crystal  system  method  remark  result
O-vacancy defect near the Hf$_{0.5}$Zr$_{0.5}$O$_{2}$(100) (orthorhombic)/Al$_{2}$O$_{3}$ (amorphous) interface  interface 2, 4.6 Å deep in orthorhombic Hf$_{0.5}$Zr$_{0.5}$O$_{2}$, 1 bonds to Hf and 2 to Zr  DFT-HSE06  one site in one model; a metastable level; this method missed its lab check  Fermi level above the amorphous Al$_{2}$O$_{3}$ VBM at which charge states -1 and -2 have equal formation energy 4.49 eV; (-1/-2) charge transition level below the CBM of amorphous Al$_{2}$O$_{3}$ 0.94 eV
O-vacancy defect near the HfO$_{2}$(100) (orthorhombic)/Al$_{2}$O$_{3}$ (amorphous) interface  depth 2.1 Å in o-HfO$_{2}$ (from interface 2), 3-fold Hf-coordinated site  DFT-HSE06  one site in one model; a metastable level; this method missed its lab check  Fermi level above the amorphous Al$_{2}$O$_{3}$ VBM at which charge states -1 and -2 have equal formation energy 4.61 eV; (-1/-2) charge transition level below the CBM of amorphous Al$_{2}$O$_{3}$ 0.83 eV
O_i point defect near the interface of a-Al$_{2}$O$_{3}$ on a-SiO$_{2}$  z = 5.5 Å into a-Al$_{2}$O$_{3}$ (z = 0 at interface 2), nearest bonded atoms 1 O at q = +2 and 2 Al at q = -2  DFT-r2SCAN  one site in one model; the glass itself may hold the carrier; includes a wider rearrangement of the stack; not converged with the cell's size; the same calculation in HSE06 missed its lab check  Fermi level above the amorphous Al$_{2}$O$_{3}$ VBM at which charge states +1 and 0 have equal formation energy 0.74 eV